Simulation summary

SnGe3Si6 (space group Imm2), -1.5% biaxial strain in the (100) plane | PET-MAD-S 1.6 (machine-learned potential) (remark: without LO-TO splitting) | ω_max(Γ): 503 1/cm
tetragonal Hf2TiCN2 (space group I4mm) | PBEsol (remark: without LO-TO splitting) | ω_max(Γ): 619 1/cm
trigonal AlMo2ZrN4 (space group P3m1) | PBEsol (remark: without LO-TO splitting) | ω_max(Γ): 778 1/cm
monoclinic copper aluminum telluride (space group Pm) | r2SCAN+D3(BJ) (remark: without LO-TO splitting) | ω_max(Γ): 352 1/cm
triclinic Sn2Hg3Cs2S8 (space group P-1) | MACE-MPA-0 (machine-learned potential) (remark: without LO-TO splitting) | ω_max(Γ): 338 1/cm
tetragonal ZnLa3N (space group P4/mmm) | PBEsol (remark: without LO-TO splitting) | ω_max(Γ): 368 1/cm
tetragonal BAl4As4Sb (space group I-4m2), +1.5% shear strain between [100] and [001] | r2SCAN (remark: without LO-TO splitting) | ω_max(Γ): 562 1/cm
orthorhombic InAg2F5 (space group Immm) | PBEsol (remark: without LO-TO splitting) | ω_max(Γ): 564 1/cm
trigonal Ga2Sc4CN (space group P-3m1) | PBEsol (remark: without LO-TO splitting) | ω_max(Γ): 567 1/cm
orthorhombic Ni4Mn (space group Immm) | r2SCAN (remark: without LO-TO splitting) | ω_max(Γ): 284 1/cm
tetragonal ordered TiZn0.75Hg0.25 (space group I4/mmm) | r2SCAN (remark: without LO-TO splitting) | ω_max(Γ): 260 1/cm
triclinic ZnAgLiSiSe3Te (space group P1) | PBEsol (remark: without LO-TO splitting) | ω_max(Γ): 411 1/cm
cubic Y3MgN (space group Pm-3m) | LDA (remark: without LO-TO splitting) | ω_max(Γ): 370 1/cm
cubic Cr4VTi (space group F-43m) | MACE-MPA-0 (machine-learned potential) (remark: without LO-TO splitting) | ω_max(Γ): 316 1/cm
tetragonal Co8MoCr (space group P4/m) | PET-OMat-S (machine-learned potential) (remark: without LO-TO splitting) | ω_max(Γ): 244 1/cm
Ca2Os2Ge2C (space group C2/m), +2.4% shear strain between [010] and [001] | PBEsol (remark: without LO-TO splitting) | ω_max(Γ): 946 1/cm